When ferroelectric LiTaO3 (space group R3c) (+1.5% uniaxial strain along [11-20]) is calculated with PW91 (remark: doubtful), the hole mass (harmonic mean over directions) is 2.174 m_e.

When LuSi2NbO8 (space group I-4m2) is calculated with PBEsol, the elastic constant C33 is 482.0 GPa, the elastic constant C44 is 99.63 GPa, the Poisson's ratio (Hill average) is 0.297, the longitudinal speed of sound in a polycrystal is 7.822 km/s, the transverse speed of sound in a polycrystal is 4.206 km/s and the elastic Debye temperature is 633.9 K.

When HfPtSi2 (space group Pmma) is calculated with PBE, the formation energy is -0.59 eV per atom.

We ran PBEsol on anatase TiO2 (space group I41/amd) (-2% uniaxial strain along [110]) and found that its mean transverse strain is 0.878 %.